Computed values

amorphous InGaZnO4, In atom (neighbours O at 2.03, 2.16, 2.22 and 2.32 Å; H at 1.89 and 2.45 Å; nearest metal In at 3.13 Å; 1.89 Å from the defect) at an O vacancy holding two H (charge 0; as two H on metals; the missing O was bonded to 2 In and 1 Zn; nearest metals In at 2.0 Å, In at 2.4 Å, Zn at 3.2 Å, Ga at 3.3 Å and Ga at 3.6 Å) by r²SCAN (remark: such values missed their lab check, which had only other elements; a learned potential made the glass) → quadrupole coupling C_Q of ¹¹⁵In -340 MHz, field-gradient asymmetry η 0.39